First-principles data

[r2SCAN+rVV10] otherwise H-terminated 4H-SiC(0001̄) with bilayer steps, reaction SiH3Cl(g) → SiH3* + Cl* (dissociative adsorption; SiH3 goes to the C atom and Cl to the Si atom) at an atom of a step's edge and a top atom bonded to it (bare Si and bare C), 2.62 nm² cell: bond distance of the new Si-C bond in the product state = 1.87 angstrom, bond distance of the new Cl-Si bond in the product state = 2.12 angstrom